DFT results

- Cs₃W₂Cl₉ (#194): r2SCAN+U+rVV10 mean atoms-in-molecules (AIM) basin volume for Cs 35.8 Å^3, mean atoms-in-molecules (AIM) basin volume for W 14.5 Å^3, mean atoms-in-molecules (AIM) basin volume for Cl 29.8 Å^3
- Na₄LiCe₃S₈ (#166): r2SCAN mean atoms-in-molecules (AIM) basin volume for Na 9.5 Å^3, mean atoms-in-molecules (AIM) basin volume for Li 4.2 Å^3, mean atoms-in-molecules (AIM) basin volume for Ce 18.8 Å^3, mean atoms-in-molecules (AIM) basin volume for S 34.1 Å^3
- K₂Yb₂BiSb (#99): r2SCAN+rVV10 mean atoms-in-molecules (AIM) basin volume for K 26.6 Å^3, mean atoms-in-molecules (AIM) basin volume for Yb 21.9 Å^3, mean atoms-in-molecules (AIM) basin volume for Bi 67.2 Å^3, mean atoms-in-molecules (AIM) basin volume for Sb 65.2 Å^3
- V4CrGa (C2/m): r2SCAN mean atoms-in-molecules (AIM) basin volume for V 12.6 Å^3, mean atoms-in-molecules (AIM) basin volume for Cr 14.2 Å^3, mean atoms-in-molecules (AIM) basin volume for Ga 16.5 Å^3
- KHS₂O₇ (#14): r2SCAN mean atoms-in-molecules (AIM) basin volume for K 20.0 Å^3, mean atoms-in-molecules (AIM) basin volume for H 1.3 Å^3, mean atoms-in-molecules (AIM) basin volume for S 3.8 Å^3, mean atoms-in-molecules (AIM) basin volume for O 17.2 Å^3
- Na₃AgSn₂O₆ (#12): r2SCAN mean atoms-in-molecules (AIM) basin volume for Na 8.1 Å^3, mean atoms-in-molecules (AIM) basin volume for Ag 17.6 Å^3, mean atoms-in-molecules (AIM) basin volume for Sn 10.3 Å^3, mean atoms-in-molecules (AIM) basin volume for O 14.4 Å^3
- HfSeS (#156): r2SCAN+rVV10 mean atoms-in-molecules (AIM) basin volume for Hf 12.5 Å^3, mean atoms-in-molecules (AIM) basin volume for Se 30.7 Å^3, mean atoms-in-molecules (AIM) basin volume for S 28.1 Å^3
- Ca2Pt6P (C2/m): r2SCAN mean atoms-in-molecules (AIM) basin volume for Ca 11.9 Å^3, mean atoms-in-molecules (AIM) basin volume for Pt 20.1 Å^3, mean atoms-in-molecules (AIM) basin volume for P 12.3 Å^3
- anhydrous carnotite (KUVO₆): r2SCAN mean atoms-in-molecules (AIM) basin volume for K 21.1 Å^3, mean atoms-in-molecules (AIM) basin volume for U 14.1 Å^3, mean atoms-in-molecules (AIM) basin volume for V 7.1 Å^3, mean atoms-in-molecules (AIM) basin volume for O 16.5 Å^3
- LaTiB₄ (#191): r2SCAN mean atoms-in-molecules (AIM) basin volume for La 18.8 Å^3, mean atoms-in-molecules (AIM) basin volume for Ti 8.3 Å^3, mean atoms-in-molecules (AIM) basin volume for B 9.6 Å^3
- Tl₂MnSiS₄ (#15): r2SCAN+rVV10 mean atoms-in-molecules (AIM) basin volume for Tl 29.9 Å^3, mean atoms-in-molecules (AIM) basin volume for Mn 13.7 Å^3, mean atoms-in-molecules (AIM) basin volume for Si 5.5 Å^3, mean atoms-in-molecules (AIM) basin volume for S 30.3 Å^3
- Ba₁₆Re₆O₃₇ (#12): r2SCAN mean atoms-in-molecules (AIM) basin volume for Ba 23.4 Å^3, mean atoms-in-molecules (AIM) basin volume for Re 8.5 Å^3, mean atoms-in-molecules (AIM) basin volume for O 14.2 Å^3
- Er₂Nb₃Ge₄ (#62): r2SCAN mean atoms-in-molecules (AIM) basin volume for Er 15.7 Å^3, mean atoms-in-molecules (AIM) basin volume for Nb 16.4 Å^3, mean atoms-in-molecules (AIM) basin volume for Ge 21.6 Å^3
- MgAu₃Ga (#59): r2SCAN mean atoms-in-molecules (AIM) basin volume for Mg 6.0 Å^3, mean atoms-in-molecules (AIM) basin volume for Au 23.5 Å^3, mean atoms-in-molecules (AIM) basin volume for Ga 14.7 Å^3
- C8H8BrNO4S (P-1): r2SCAN+rVV10 mean atoms-in-molecules (AIM) basin volume for C 9.5 Å^3, mean atoms-in-molecules (AIM) basin volume for H 4.9 Å^3, mean atoms-in-molecules (AIM) basin volume for O 16.8 Å^3, mean atoms-in-molecules (AIM) basin volume for N 12.1 Å^3, mean atoms-in-molecules (AIM) basin volume for S 5.4 Å^3, mean atoms-in-molecules (AIM) basin volume for Br 36.6 Å^3
- Ta₂W₃Mo₂ (#12): r2SCAN mean atoms-in-molecules (AIM) basin volume for Ta 14.7 Å^3, mean atoms-in-molecules (AIM) basin volume for W 17.5 Å^3, mean atoms-in-molecules (AIM) basin volume for Mo 16.1 Å^3
- YSeS (#14): r2SCAN mean atoms-in-molecules (AIM) basin volume for Y 14.5 Å^3, mean atoms-in-molecules (AIM) basin volume for Se 23.2 Å^3, mean atoms-in-molecules (AIM) basin volume for S 27.1 Å^3
- C₁₆H₁₂N₆O₆ (#14): r2SCAN+rVV10 mean atoms-in-molecules (AIM) basin volume for C 8.3 Å^3, mean atoms-in-molecules (AIM) basin volume for H 3.6 Å^3, mean atoms-in-molecules (AIM) basin volume for O 17.5 Å^3, mean atoms-in-molecules (AIM) basin volume for N 16.1 Å^3
- Ca₇InN₄ (#55): r2SCAN mean atoms-in-molecules (AIM) basin volume for Ca 14.9 Å^3, mean atoms-in-molecules (AIM) basin volume for In 57.8 Å^3, mean atoms-in-molecules (AIM) basin volume for N 22.2 Å^3
- Ca₄Bi₂Sb (#122): r2SCAN+rVV10 mean atoms-in-molecules (AIM) basin volume for Ca 15.6 Å^3, mean atoms-in-molecules (AIM) basin volume for Bi 51.8 Å^3, mean atoms-in-molecules (AIM) basin volume for Sb 50.8 Å^3
- Na₂B₂O₄(OH)₄·6H₂O (#2): r2SCAN+rVV10 mean atoms-in-molecules (AIM) basin volume for Na 8.1 Å^3, mean atoms-in-molecules (AIM) basin volume for H 1.9 Å^3, mean atoms-in-molecules (AIM) basin volume for B 1.2 Å^3, mean atoms-in-molecules (AIM) basin volume for O 16.3 Å^3
- TaV2Mo (P4/mmm): r2SCAN mean atoms-in-molecules (AIM) basin volume for Ta 18.6 Å^3, mean atoms-in-molecules (AIM) basin volume for V 11.6 Å^3, mean atoms-in-molecules (AIM) basin volume for Mo 18.2 Å^3
- LaY₂RhAl₃Si₂ (#38): r2SCAN mean atoms-in-molecules (AIM) basin volume for La 21.5 Å^3, mean atoms-in-molecules (AIM) basin volume for Y 15.8 Å^3, mean atoms-in-molecules (AIM) basin volume for Rh 31.4 Å^3, mean atoms-in-molecules (AIM) basin volume for Al 12.9 Å^3, mean atoms-in-molecules (AIM) basin volume for Si 29.7 Å^3
- Ca₂La₂Pd₃ (#166): r2SCAN mean atoms-in-molecules (AIM) basin volume for Ca 16.9 Å^3, mean atoms-in-molecules (AIM) basin volume for La 24.1 Å^3, mean atoms-in-molecules (AIM) basin volume for Pd 34.3 Å^3
- NH₄Te₂·NH₃ (#1): r2SCAN+rVV10 mean atoms-in-molecules (AIM) basin volume for N 17.4 Å^3, mean atoms-in-molecules (AIM) basin volume for H 3.6 Å^3, mean atoms-in-molecules (AIM) basin volume for Te 44.2 Å^3
- Cs₂CdBr₃Cl (#71): r2SCAN+rVV10 mean atoms-in-molecules (AIM) basin volume for Cs 39.0 Å^3, mean atoms-in-molecules (AIM) basin volume for Cd 16.2 Å^3, mean atoms-in-molecules (AIM) basin volume for Br 40.5 Å^3, mean atoms-in-molecules (AIM) basin volume for Cl 30.1 Å^3
- Ca₃PdGa₃Si₂ (#189): r2SCAN mean atoms-in-molecules (AIM) basin volume for Ca 13.4 Å^3, mean atoms-in-molecules (AIM) basin volume for Pd 24.0 Å^3, mean atoms-in-molecules (AIM) basin volume for Ga 19.6 Å^3, mean atoms-in-molecules (AIM) basin volume for Si 27.6 Å^3
- La₂Pd₈B (#38): r2SCAN mean atoms-in-molecules (AIM) basin volume for La 20.4 Å^3, mean atoms-in-molecules (AIM) basin volume for Pd 18.3 Å^3, mean atoms-in-molecules (AIM) basin volume for B 8.5 Å^3
- Ta₅Nb₄Au₂ (#2): r2SCAN mean atoms-in-molecules (AIM) basin volume for Ta 17.3 Å^3, mean atoms-in-molecules (AIM) basin volume for Nb 16.5 Å^3, mean atoms-in-molecules (AIM) basin volume for Au 21.6 Å^3
- RhIr₂ (#123): r2SCAN mean atoms-in-molecules (AIM) basin volume for Rh 13.1 Å^3, mean atoms-in-molecules (AIM) basin volume for Ir 14.5 Å^3
- TbAu2Si2 (I4/mmm): r2SCAN mean atoms-in-molecules (AIM) basin volume for Tb 17.3 Å^3, mean atoms-in-molecules (AIM) basin volume for Au 21.6 Å^3, mean atoms-in-molecules (AIM) basin volume for Si 15.6 Å^3
- La₃Pd₂CuIn₃ (#189): r2SCAN mean atoms-in-molecules (AIM) basin volume for La 22.9 Å^3, mean atoms-in-molecules (AIM) basin volume for Pd 25.9 Å^3, mean atoms-in-molecules (AIM) basin volume for Cu 18.3 Å^3, mean atoms-in-molecules (AIM) basin volume for In 25.3 Å^3